Simulation summary

| formula | system | functional | remark | V_O filling energy per ½Cl₂ (charge 0 vacant, +1 occupied, ε_F at the CBM, negative if energy is released) [eV] | V_O filling energy per ½Cl₂ (charge +2 vacant, +1 occupied, ε_F at the CBM, negative if energy is released) [eV] |
|---|---|---|---|---|---|
| substitutional chlorine impurity (Cl_O) in amorphous InGaZnO₄ prepared by melt quenching at 3 K/ps | O site originally coordinated by Zn (1.98 Å) and three In (2.15, 2.17 and 2.19 Å) | r²SCAN | a learned potential made the glass; not checked against measurements; one site in one model | -2.36 | -1.29 |